Computed values

We ran HSE on Ge_La in hexagonal La2O3 (space group P-3m1) (charge -2, spin 1/2, about C1 symmetry, nucleus: La with 7 O at 2.33 to 3.15 Å, 3.71 Å from the atom with the most spin) (remark: this charge is never the stable one; the isotropic part lacks core polarization) and found that its isotropic ¹³⁹La hyperfine coupling a is 14.2 MHz and its axial ¹³⁹La hyperfine coupling b (A∥ = a + 2b) is 3.74 MHz.